Computed values

DFT (r2SCAN) run on substitutional Pb on Ge or Si sites at the Si0.5Ge0.5/Si(001) interface, 1.69 x 10^14 cm^-2 (remark: the alloy is an ordered stand-in) finished: energy relative to the main interface site (in place of Si, in the interior of Si) = 0.05 eV, energy relative to the main interface site (in place of Si, in the sixth atomic layer of Si) = 0.05 eV, energy relative to the main interface site (in place of Si, in the third atomic layer of Si) = 0.02 eV, energy relative to the main interface site (in place of Si, in the first atomic layer of Si) = 0.00 eV, energy relative to the main interface site (in place of Si, in the second atomic layer of Si0.5Ge0.5) = 0.03 eV, energy relative to the main interface site (in place of Ge, in the second atomic layer of Si0.5Ge0.5) = 0.01 eV
DFT (r2SCAN) run on B replacing Si at the interface between Si(001) and SiO2, abrupt interface structure, 1.69 x 10^14 cm^-2 (remark: energies inside the insulator are largely the cost of charging the slab; an idealized interface; this method failed its lab check) finished: energy relative to the main interface site (in place of Si, in the interior of Si) = 0.29 eV, energy relative to the main interface site (in place of Si, in the sixth atomic layer of Si) = 0.26 eV, energy relative to the main interface site (in place of Si, in the third atomic layer of Si) = 0.24 eV, energy relative to the main interface site (in place of Si, in the second atomic layer of Si) = 0.00 eV, energy relative to the main interface site (in place of Si, in the first atomic layer of Si) = 0.88 eV, energy relative to the main interface site (in place of Si, in the interior of SiO2) = 3.23 eV